DFT results

Q: What does HISS + one-dimensional multiphonon theory with HSE06 coupling give for Zr on Sc's site in cubic Sc2O3 in Ia-3 (on the Sc site with 6 O neighbours at a mean 2.12 Å, net spin 0 μB at charge +1 and 1 μB at charge 0) (remark: one charge is never the lowest (negative U); from an extrapolated curve; other routes probably dominate; such values missed their lab check badly, and real capture can be far faster)?
A: The direct multiphonon electron capture cross-section at 300 K, charge state +1 is 6.2e-15 cm².

Task: estimate the DFT-r2SCAN result for Ru substituting for Al at the Σ9 (221)[1-10] symmetric tilt grain boundary in CsCl-type NiAl (4.06 solute atoms per nm²) (remark: a lower structure may exist).
Answer: shortest Ru-Ni contact 2.51 Å, shortest Ru-Al contact 2.51 Å, Bader charge on the ruthenium solute -1.48 e and change in grain boundary normal expansion with respect to the clean boundary -0.15 Å

Task: estimate the DFT-HSE06 result for W on Ga's site in zinc-blende GaAs in F-43m (charge 0, spin 1/2, about D2d symmetry, nucleus: As with 1 W at 2.45 Å and 3 Ga at 2.47 Å, 2.45 Å from the atom with the most spin, mean of 4 alike) (remark: the ground state is unsure; the isotropic part lacks core polarization; in a test radical the isotropic part was over 25% off the all-electron value).
Answer: smallest-magnitude principal value of the ⁷⁵As hyperfine tensor -44.0 MHz, ⁷⁵As hyperfine principal component A2 (ordered by magnitude) -48.7 MHz and principal HFCC A(⁷⁵As), greatest in magnitude -58.7 MHz

Q: What does DFT-HSE06 give for a potassium–boron defect pair (K_i–B_Si) in quartz (silica) in No. 154 (charge +1, spin 1/2, about C1 symmetry, nucleus: O with 2 Si at 1.59 to 1.62 Å, 2.6 Å from the atom with the most spin)?
A: The smallest-magnitude principal value of the ¹⁷O hyperfine tensor is 1.12 MHz, the principal component of A(¹⁷O) with the second-largest magnitude is 1.54 MHz, the ¹⁷O principal hyperfine coupling constant (largest in magnitude) is -9.34 MHz and the core-polarization contribution to the ¹⁷O isotropic hyperfine coupling constant is 2.60 MHz.

Q: What does r²SCAN+rVV10 give for a Zn atom (in C2H5Zn; bonded to C, and to 2 C and 2 Si of the surface) of reacted ZnEt2 (split into C2H5Zn (on C and Si) and C2H5 (on Si)) on unterminated 4H-SiC(11-20) surface (surface concentration Γ = 0.93 nm⁻²) (remark: other products may be lower)?
A: The r(Zn-C) is 2.04 Å, the distance from Zn to the nearest surface C atom is 2.06 Å, the longest Zn–C bond length to the surface is 2.10 Å, the distance from Zn to the nearest surface Si atom is 2.49 Å, the longest Zn–Si bond length to the surface is 2.55 Å and the height above the topmost non-hydrogen atom of the adsorbate-free surface is 0.9 Å.

Task: estimate the DFT-HSE06 result for a fluorine–phosphorus defect pair (F_i–P_N) in gallium nitride (GaN) (spin magnetic moments of 0 and 1 μB in charge states +1 and 0, respectively) (remark: one charge is never the lowest (negative U); one vibration describes it poorly; such values missed their lab check).
Answer: S (q = +1, from the q = 0 geometry) 67, effective vibrational energy ħΩ of the charge +1 state along the +1/0 configuration coordinate 23 meV and effective vibrational energy ħΩ of the charge 0 state along the +1/0 configuration coordinate 31 meV

Q: What does PBEsol on HSE06 geometries give for a cobalt dopant on a zirconium site (Co_Zr) in monoclinic zirconium dioxide (charge 0, spin 5/2, about C1 symmetry, nucleus: O with 2 Zr at 2.02 to 2.03 Å and 1 Co at 2.06 Å, 2.06 Å from the atom with the most spin)?
A: The ¹⁷O hyperfine coupling (Axx + Ayy + Azz)/3 is -9.92 MHz, the anisotropic part b of the ¹⁷O hyperfine interaction (A∥ = a_iso + 2b) is -5.11 MHz, the ¹⁷O quadrupole coupling constant is -2.35 MHz and the net spin within the atom's Voronoi cell is 0.159 electrons.

Q: What does DFT-HSE06 give for a vacancy–magnesium defect pair (Vac_P–Mg_Ga) in gallium phosphide (GaP) (charge -3, spin 1/2, about Cs symmetry, nucleus: Ga with 4 P at 2.35 to 2.38 Å, 4.17 Å from the atom with the most spin, mean of 2 alike) (remark: the isotropic part lacks core polarization)?
A: The isotropic hf interaction constant a of ⁶⁹Ga is 130 MHz and the anisotropic part (A∥ − a_iso)/2 of the ⁶⁹Ga hyperfine interaction is 6.43 MHz.

Task: estimate the ωB97M-V/SMD//B3LYP-D4 with no outer waters result for aqueous [Fe(NH2OH)2(H2O)4]²⁺ (octahedral, quintet, ligand bound by 1 O on N and 1 amine N, protonated at O on N and amine N; ligand, in any protonation state: hydroxylamine).
Answer: partial charge on Fe from IAO population analysis 1.41 e, ⟨q_IAO(NH2OH)⟩ per ligand 0.11 e, mean net charge per inner-sphere water molecule in the intrinsic atomic orbital basis 0.09 e, most positive H atomic charge (IAO) 0.437 e and spin population at the Fe center 3.77

Q: What does RPBE give for a single Zn adatom at an A step (with a square microfacet) of Co(0001) (remark: the same calculation in r2SCAN+rVV10 missed its lab check on barriers)?
A: The Ea for hopping on the upper terrace is 0.038 eV, the Ed for hopping along the lower side of the step edge is 0.204 eV, the Ea for step descent by hopping (initial state at the upper step edge) is 0.254 eV, the Ehrlich-Schwoebel (ES) barrier, hopping mechanism, as descent saddle minus terrace saddle is 0.207 eV, the downhill exchange barrier at the step, from the upper edge is 0.681 eV and the Schwoebel barrier for exchange at the step edge (descent saddle less terrace saddle) is 0.634 eV.

Task: estimate the DFT-HSE06 result for a zirconium–yttrium defect pair (Zr_Al–Y_Al) in alpha-aluminum oxide in No. 167 (charge 0, spin 1/2, about C3 symmetry, nucleus: Al with 6 O at 1.84 to 2.01 Å, 3.52 Å from the atom with the most spin, mean of 3 alike).
Answer: aluminum-27 nuclear quadrupole coupling eQV_zz/h -4.54 MHz, asymmetry of the EFG tensor 0.61, net spin within the atom's Voronoi cell 0.001 electrons and p-orbital spin population in the atom's PAW sphere 0.001 electrons

Task: estimate the RPBE//rev-vdW-DF2 result for CH2OH adsorbed on Rh(111) precovered with 1.9 (EtCp) per nm² (1.57 nm² cell) (remark: the same calculation in rev-vdW-DF2 missed its lab check on clean surfaces).
Answer: formation energy relative to CH4(g), H2O(g) and H2(g) 1.87 eV

Task: estimate the DFT-r2SCAN result for a vacancy–carbon defect pair (Vac_N–C_Si) in β-silicon nitride (3-coordinate N site, mean N–Si bond length 1.74 Å, spin-only moments 1 μB (charge 0) and 0 μB (charge -1), charge 0 in a higher-lying local minimum).
Answer: mass-weighted atomic displacement between the relaxed 0 and -1 charge states 1.23 amu^½ Å and peak atomic displacement for the 0/-1 charge-state pair 0.25 Å

Q: What does r²SCAN+rVV10//rev-vdW-DF2 give for SiHCl3 on the Si-terminated (111) surface of CoSi2 precovered with 5.4 Co/nm² (cell cross-section 1.12 nm^2) (remark: the same calculation in rev-vdW-DF2 missed its lab check on clean surfaces; may include the slab's own magnetism; it may split as it lands)?
A: The ΔE_ads (negative for stable adsorption) is -0.95 eV.

Q: What does TASK give for O-vacancy defect near the interface between SiO2 and Si(110) (2.4 Å from interface 1 in a-SiO2, coordinated by 2 Si) (remark: one site in one model; shallow levels aren't counted)?
A: The stable charge q for EV ≤ EF ≤ EC of Si is 0.00 e.

Task: estimate the DFT-r2SCAN result for an O atom (bonded to 2 In and 2 Ga; 3.94 Å from the defect) at an O vacancy (charge +2; the missing O was bonded to 1 In and 2 Ga; nearest metals In at 1.9 Å, Ga at 2.2 Å, Ga at 2.7 Å, Ga at 3.4 Å and Ga at 3.5 Å) in amorphous In-Ga-Zn oxide (In:Ga:Zn = 3:2:1) (remark: not checked against measurements; a learned potential made the glass; includes a lasting rearrangement of the glass; without the cell's charged background, about 0.2 eV higher per unit of positive charge; with the core hole its sign may differ).
Answer: O 1s XPS binding energy shift (initial-state approximation) referenced to the mean of all O sites in the defect-free film 0.59 eV and initial-state ΔBE(O 1s) vs. the same atom without the defect 0.23 eV